{"formula": "ScAl35N36", "sg": "P3m1", "xc": "DFT-HSE06", "calculated energy gap [eV]": 5.55}